First-principles data

Compound & Symmetry & System & expt. & Theory & Result \\
\hline
Au2CuAg3In8 & P1 & - & - & MACE-MPA-0 (machine-learned potential) & enthalpy of formation -0.1 eV per atom \\
Ga$_{6}$Te$_{2}$Se$_{3}$S & Cm & two-dimensional (2D) nanosheet, 1 layer & - & PBEsol+D3(BJ) & computed E$_{g}$^dir 1.909 eV \\
CuAgGeSe$_{3}$ & Cc & (010) face, 12.1 Å film & - & hybrid DFT (HSE06) & computed band gap 0.9 eV \\
Sr$_{4}$Sb$_{2}$N & I4/mmm & (100) face, 12.6 Å film & - & HISS & workfunction 3.7 eV \\
Cd$_{2}$Pb$_{4}$Se$_{5}$Te & P-3m1 & - & - & DFT (PBEsol) & bulk modulus B$_{0}$ 57 GPa \\
Co3Ni5 & Pmm2 & neutral Co-on-Ni antisite (site 4 of 5), 32-atom cell & - & DFT (r2SCAN) & mean radial shift ⟨Δr⟩ of the defect's first neighbours (negative if inward) -0.003 Å; maximum host-atom displacement 0.018 Å \\
Mg6TiO8 & Fm-3m & neutral Ti interstitial, 30-atom cell & - & DFT (PBEsol) & net spin magnetisation per cell 2 Bohr magnetons; largest local magnetic moment (spin contribution) 0.701 Bohr magnetons \\
MgLa2ZrO6 & P21/c & Sr substituting for La, 1 in 8 & - & r²SCANh & net spin magnetisation per cell 1 Bohr magnetons \\
Cu$_{2}$LaP$_{2}$ & I4/mmm & (100) face, 3.9 Å film & - & DFT (r2SCAN) & density of states within about 0.2 eV of the Fermi energy 0.326 states/eV per atom \\
Ga$_{2}$In$_{3}$P$_{2}$As$_{3}$ & Cm & substitutional Se impurity at the P site (Se$_{\mathrm{P}}$) (next to 2 Ga and 2 In), 1 in 6 & - & MACE-MPA-0 (machine-learned potential) & substitution energy -0.2 eV \\
Al$_{2}$Cu$_{4}$Y & I4/mmm & - & - & mBEEF & density of states within about 0.4 eV of the Fermi energy 0.349 states/eV per atom \\
B2 MnNi & Pm-3m & - & - & DFT (LDA) & density of states within about 0.4 eV of the Fermi energy 0.687 states/eV per atom; spin polarisation in the vicinity of the Fermi level -46.49 %; largest local magnetic moment (spin contribution) 3.734 Bohr magnetons \\
IrFr$_{3}$F$_{6}$ & Fm-3m & - & - & hybrid DFT (HSE06) & enthalpy of formation -2.3 eV per atom \\
rhombohedral nickel carbide & - & substitutional S impurity at the C site (S$_{\mathrm{C}}$), 1 in 8 & - & r²SCAN+rVV10 & substitution energy 0.1 eV \\
Ca$_{2}$SrTe$_{3}$ & Immm & - & - & PET-OMat-S+D3(BJ) (machine-learned potential) & lowest q = 0 optical phonon frequency ν$_{opt}$ (minus sign if imaginary) 64.58 cm^-1 \\
silicon diselenide & P2$_{1}$/c & substitutional Sn impurity at the Si site (Sn$_{\mathrm{Si}}$) (site 2 of 2), 1 in 8 & undoped SiSe2 (phase not stated): band gap 2.4 eV & HSE06+D3 & computed largest E$_{g}$ near the Fermi energy 2.815 eV; computed HOMO-LUMO gap 2.815 eV \\
ordered InP$_{0.5}$As$_{0.5}$ & Cm & (010) face, 8.5 Å film & - & HSE12 & computed E$_{g}$^dir 1.936 eV \\
TaNbMo2 & P4/mmm & (110) surface, 4.5 Å film & - & DFT (r2SCAN) & γ$_{surf}$ 2.9 J m⁻² \\
MnNaSi$_{2}$O$_{6}$ & C2/c & neutral vacant Na site (Va$_{\mathrm{Na}}$), 40-atom cell & - & DFT (PBEsol) & net spin magnetisation per cell 15 Bohr magnetons; largest local magnetic moment (spin contribution) 3.194 Bohr magnetons \\
ordered Hg$_{0.5}$Zn$_{0.5}$Se & P-4m2 & substitutional As impurity at the Se site (As$_{\mathrm{Se}}$), 1 in 16 & - & SevenNet-l3i5 (machine-learned potential) & substitution energy 1.0 eV \\
Ir$_{2}$SrO$_{6}$ & P-31m & - & - & rev-vdW-DF2 & magnetic moment 0.2 Bohr magnetons per atom \\
CoFe$_{2}$Mn$_{2}$ & Fmmm & - & - & SOGGA & magnetic moment 1.6 Bohr magnetons per atom \\
GaTi$_{4}$GeN$_{2}$ & P-6m2 & - & - & DFT (r2SCAN) & density of states within about 0.4 eV of the Fermi energy 0.473 states/eV per atom \\
orthorhombic LaYO3 & Pnma & - & - & hybrid DFT (HSE06) & computed band gap 6.4 eV \\